Calculations on trigonal Gd2PI2 in No. 164 (orbitals: Gd I P) with r2SCAN+rVV10 yield a relative contribution of gadolinium s orbitals to the Fermi-level density of states of an unsupported layer of 0.00 %, a proportion of gadolinium d states in the Fermi-level density of states of the isolated monolayer of 76 %, a proportion of gadolinium f states in the density of states at the Fermi energy of an isolated monolayer of 9 %, a relative contribution of iodine s orbitals to the Fermi-level density of states of an unsupported layer of 0.00 %, an I p contribution to the monolayer DOS at the Fermi level of 7 % and a relative contribution of phosphorus s orbitals to the Fermi-level density of states of an unsupported layer of 0.00 %.